DFT results

We ran LAK ΔSCF on r2SCAN geometries on amorphous InZnO_x (In/Zn = 1/2) (defectless) (remark: such values missed their lab check; a learned potential made the glass) and found that its shift in mean E_B(O 1s) − E_B(Zn 2p) with respect to crystalline ZnO, largest of 7 quenched samples is -0.44 eV and its run-to-run scatter (1σ, 7 melt-quench runs) of the change in average ΔE_B(O 1s − Zn 2p) is 0.06 eV.